Calculated properties

Crystal, Space group, Case, Theory, Remark, Mean defect-induced phonon scattering rate at 0.5 THz [ns⁻¹], Mean defect-induced phonon scattering rate at 1 THz [ns⁻¹], Mean defect-induced phonon scattering rate at 1.5 THz [ns⁻¹], Mean defect-induced phonon scattering rate at 2 THz [ns⁻¹], Mean defect-induced phonon scattering rate at 3 THz [ns⁻¹], Mean defect-induced phonon scattering rate at 4 THz [ns⁻¹]
IGZO, "R3m, no. 160", "Rh-for-In substitution, ordered structure, neutral charge state, defect concentration 1×10²⁰ cm⁻³", r²SCAN + T-matrix and Boltzmann transport, "this method missed its lab check; the real, disordered material conducts heat much less well", 0.0037, 0.059, 0.33, 1.1, 29, 30